Computed values

When tetragonal CuGePt2 (No. 139) is calculated with r²SCAN, the theoretical bandgap is 0.00 eV.
When orthorhombic aluminum orthoniobate (AlNbO4) (No. 36) is calculated with r²SCAN+rVV10, the theoretical bandgap is 3.26 eV.
We ran r²SCAN on CoNi4Sn (F-43m) and found that its theoretical bandgap is 0.00 eV.
We ran HSE on BaYCuS3 (Cmcm) and found that its theoretical bandgap is 2.09 eV.